DFT results

Task: estimate the TASK result for interstitial carbon near the interfaces of SiO₂ on the polar basal faces of 4H-SiC (2.4 Å into the 4H-SiC from interface 2, the C face, (000-1), of 4H-SiC against SiO2, bonded to 2 C at charge +2, bonded to 2 C + 2 Si at charge -2) (remark: one site in one model; one charge is only metastable; the same calculation in HSE06 missed its lab check).
Answer: trap energy ET − EV for the -1/-2 transition, with EV of 4H-SiC 2.98 eV